* γ-tellurium dioxide: rVV10 (remark: doubtful: it relaxed to a cell whose proportions differ from the given one's by over 8%) hole conductivity effective mass (directional harmonic mean) 2.592 m_e
* Cd2MgS2Se in Imm2: PBE0@PBE computed E_g^dir 3.200 eV
* InSbTe2 in P4/mmm: DFT-r2SCAN bulk modulus 49 GPa
* Zn4O3S in I-42m: DFT-r2SCAN formation energy per atom -1.41 eV atom⁻¹
* La3Cu3Sb4 in I-43d, biaxial ε_∥ = -1.5%, (110) plane: DFT-r2SCAN median photon energy of the optical transitions 2.428 eV, energy relative to the unstrained structure 5.670 meV atom⁻¹, mean in-plane stress (negative in compression) -2.503 GPa
* Pd8Sn3 in C2/m: SevenNet-0 (machine-learned potential) (remark: doubtful: it relaxed to a cell whose proportions differ from the given one's by over 8%) formation energy per atom -0.51 eV atom⁻¹
* FeSi5 in I4/mcm: PET-OMat-S (machine-learned potential) (remark: without LO-TO splitting) ω_max(Γ) 426 cm⁻¹
* PtNi in Pmmn, uniaxial strain ε = -1% along [001]: EAM (force field) energy relative to the unstrained structure 0.440 meV atom⁻¹, uniaxial stress (tension positive) -1.140 GPa
* Cu2Ni3Sn2 in Cm: DFT-PBEsol volume 14.9 Å3/atom
* Y3ScO6 in R3, +1.6% strain along [0001], no Poisson relaxation: DFT-HSE06 ⟨d_NN⟩ 2.174 angstrom, distance from scandium to the closest atom in its first coordination shell 2.108 angstrom, maximum first-shell bond length around scandium 2.206 angstrom
* molybdenum disulphide (MoS2) in P6_3mc: r²SCAN+rVV10 N(E) within ~0.2 eV of E_F 0.386 states/eV per atom
* Pd3Ga7 in Im-3m: AM05 (remark: doubtful) N(E) within ~0.4 eV of E_F 0.274 states/eV per atom
* ZrNbAl6 in Amm2: DFT-HSE06 N(E) within ~0.4 eV of E_F 0.433 states/eV per atom
* CaAg6Sn2 in P4/mmm: WC formation energy per atom -0.15 eV atom⁻¹
* Ti2Al3Pt3 in R-3m: EAM (force field) second-order elastic constant C44 29.96 GPa, ν_H 0.373, v_L (polycrystal) 4.272 km/s, speed of sound (shear waves, polycrystal) 1.922 km/s, Debye temperature from elastic wave velocities 256.0 K
* Pt3ZnPbSb in P21/m: DFT-HSE06 N(E) within ~0.4 eV of E_F 0.301 states/eV per atom
* L12 TiPd3, under biaxial strain of -3% in the (111) plane, other dimensions fixed: HSEsol N(E) within ~0.2 eV of E_F 0.231 states/eV per atom, average Fermi velocity 4.086 10⁵ m/s
* SrCd3Al2 in P6/mmm, cell parameters taken from SrAg3Al2: SevenNet-0 (machine-learned potential) bulk modulus 94 GPa
* Ga2Al3O8 in C2/m: DFT-r2SCAN distance from aluminum to the closest atom in its first coordination shell 1.866 angstrom, maximum first-shell bond length around aluminum 1.954 angstrom
* sodium tetrafluoroaurate (NaAuF4) in P4/mmm: DFT (LDA) formation energy per atom -1.54 eV atom⁻¹
* AuSbAs in P2_13, under an applied pressure of 1 GPa: DFT-r2SCAN N(E) within ~0.4 eV of E_F 0.383 states/eV per atom
* ordered TiSi0.75Ge0.25 in P2/m: DFT-r2SCAN N(E) within ~0.2 eV of E_F 0.499 states/eV per atom
* Sr2Ni4GeP3 in Amm2: MACE-MPA-0 (machine-learned potential) formation energy per atom -0.73 eV atom⁻¹
* WCu2Al8 in C2/m: PET-MAD-S 1.6 (machine-learned potential) formation energy per atom -0.11 eV atom⁻¹